Calculated properties

- Sr4Zn [I4/mmm, #139], substitutional copper impurity at the zinc site, 1 in 5: HSE06 density of states within about 0.4 eV of the Fermi level 0.913 states/eV per atom
- HgZn3STe3 [P3m1], neutral Zn vacancy (next to 3 S and 1 Te), 32-atom cell: HSE06 theoretical widest gap near the Fermi level 1.359 eV, theoretical gap between filled and empty levels 0.000 eV
- TiCoAl2 [R-3m], (11-20) surface, 8.3 Å film: PBEsol theoretical band gap 0.00 eV
- ZrCuAl [P31m, #157]: r²SCAN density of states within about 0.4 eV of the Fermi level 0.451 states/eV per atom
- Pt4In [Imma, #74], (001) surface, 6.9 Å film: PET-OMat-S (machine-learned potential) surface energy 1.40 J/m2
- Ru2Ni2Cu [I4/mmm, #139], (110) surface, 5.5 Å film: HSE06 theoretical band gap 0.00 eV
- Sc5Sb4Se [Immm, #71], (010) surface, 8.6 Å film: HSE06 (remark: doubtful) density of states within about 0.2 eV of the Fermi level 0.266 states/eV per atom
- Sc5Ni4Zn [P4/mmm, #123]: PBEsol volume 15.8 Å³/atom
- In2BiS4 [Imma]: LDA density of states within about 0.4 eV of the Fermi level 0.253 states/eV per atom
- TiIrCoSi [F-43m, #216], (110) surface, 4.2 Å film: PBEsol (remark: not the ground state) work function 4.27 eV
- Ti2Pt3Cu3 [R32], (10-10) surface, 10.1 Å film: HSE06 work function 4.36 eV
- NbNi3 [Pmmn], (001) surface, 9.0 Å film: HSE06 theoretical band gap 0.00 eV
- NiAl12 [Im-3, #204], (001) surface, 3.7 Å film: LDA (remark: doubtful: it includes the strain energy of another functional's geometry) surface energy 1.15 J/m2
- OsRuRh8 [P2/m, #10]: r²SCAN transverse speed of sound in a polycrystal 3.632 km/s, elastic Debye temperature 501.5 K
- BeCdSe2 [Pmc21, #26], substitutional bromine impurity at the selenium site (site 1 of 2), 1 in 16: PBEsol lattice constant a 3.887 Å, lattice constant b 7.020 Å, lattice constant c 6.527 Å, mean distance from the doped site to its 2 nearest neighbours 2.476 Å, change in volume per atom 1.863 %
- CaMgYZn [P4mm], (110) surface, 5.0 Å film: r²SCAN mean distance to the nearest neighbour 2.996 Å, distance between the film's outermost nuclei 2.921 Å, shortest distance between two atoms 2.862 Å